DFT results

| Crystal | Space group | System | experiment | Functional | Remark | Result |
|---|---|---|---|---|---|---|
| La5PAs4 | Immm | (100) surface, 4.3 Å film | - | HSE03+SOC | - | computed smallest direct gap 1.309 eV |
| tetragonal Sn₂HgS₃(100) surface | No. 139 | 7.9-Å-thick slab | - | MVS | - | computed smallest direct gap 1.775 eV |
| monoclinic CsRb₄F₅(010) surface | No. 12 | 8.0-Å-thick slab | - | DFT-HSE06 | - | computed smallest direct gap 5.986 eV |
| InGa4P5 | R3m | (11-20) surface, 7.8 Å film | - | DFT-HSE06 | - | computed smallest direct gap 2.389 eV |
| trigonal ZrSn₂Se₆ | No. 162 | 2D sheet, 1 ML | - | HSE06+D3 | - | computed smallest direct gap 1.381 eV |
| hexagonal WN₂(101̄1) surface | No. 181 | 11.9-Å-thick slab | - | DFT-HSE06 | - | computed smallest direct gap 0.565 eV |
| monoclinic RhSeI | No. 11 | - | - | HSE06+D3 | - | computed smallest direct gap 1.845 eV |
| tetragonal InP(001) surface | No. 136 | 18.7-Å-thick slab | bulk InP (zinc blende, F-43m): band gap = 1.34 eV (300 K) | r2SCAN+D3(BJ) | - | computed smallest direct gap 1.148 eV |
| orthorhombic Sc₂InN₃(010) surface | No. 59 | 4.5-Å-thick slab | - | DFT-HSE06 | - | computed smallest direct gap 2.694 eV |
| orthorhombic AgHgSI(010) surface | No. 19 | 3.8-Å-thick slab | - | DFT-PBEsol | - | computed smallest direct gap 1.913 eV |
| rhombohedral Sn₂PtS₆ | No. 148 | - | - | evGW0@r2SCAN | - | computed smallest direct gap 3.022 eV |
| tetragonal BaSr₃Sb₂O | No. 107 | - | - | TASK | - | computed smallest direct gap 1.892 eV |
| In2Al3P5 | C2 | (100) surface, 8.9 Å film | - | DFT-HSE06 | - | computed smallest direct gap 1.731 eV |
| Cs2NaScH6 | Fm-3m | (110) surface, 9.4 Å film | - | DFT-HSE06 | - | computed smallest direct gap 3.978 eV |
| tetragonal SrRuPF(100) surface | No. 129 | 4.0-Å-thick slab | - | vdW-DF3-opt1 | doubtful: the gap is so narrow that the bands may be crossed or inverted | computed smallest direct gap 0.153 eV |
| Cs2CdGeTe4 | I-42m | - | - | HISS+SOC | - | computed smallest direct gap 2.141 eV; hole mass (harmonic mean over directions) 0.487 m_e |
| monoclinic IrSiTe(010) surface | No. 14 | 6.3-Å-thick slab | - | DFT-HSE06 | - | computed smallest direct gap 0.629 eV |
| monoclinic LiBeN(001) surface | No. 14 | 7.1-Å-thick slab | - | DFT-r2SCAN | - | computed smallest direct gap 2.083 eV |
| monoclinic Ga₃P₂As(010) surface | No. 9 | 5.8-Å-thick slab | - | HISS | - | computed smallest direct gap 1.559 eV |
| orthorhombic Sn₂ZnO₃ | No. 59 | 2D sheet, 2 monolayers | - | HSE06+D3 | - | computed smallest direct gap 2.255 eV |
| monoclinic Rb₂CdZn₂S₄(010) surface | No. 12 | 7.7-Å-thick slab | - | DFT-HSE06 | - | computed smallest direct gap 2.615 eV |
| CuBiSF2 | Cmcm | (100) surface, 7.7 Å film | - | DFT-PBEsol | - | computed smallest direct gap 2.004 eV |
| Cd5S2Se3 | I-4m2 | - | - | HSEsol | - | computed smallest direct gap 1.517 eV |
| Te2As2Se | R-3m | sheet, 3 layers | - | r2SCAN+D3(BJ) | - | computed smallest direct gap 0.856 eV |